Simulation summary

| compound | case | method | remark | core-level C 1s binding-energy shift (relative to C bonded to 3 H and C in gaseous acetone) [eV] |
|---|---|---|---|---|
| dehydrated a-SiO2 surface carrying free OH groups (1.4 per nm²) alongside strained, exposed Si atoms | C atom (in C3H6O; bonded to 3 H and C; 0.2 Å above the adsorbate-free surface's top heavy atom) of reacted acetone (inserted into a surface Si-O bond), surface coverage 0.69 nm⁻² | HSE06 ΔSCF on r2SCAN+rVV10 geometries | not checked against measurements; one small patch, and a learned potential made the glass; the surface is metastable, as it has a lower form; other products may be lower | -0.59 |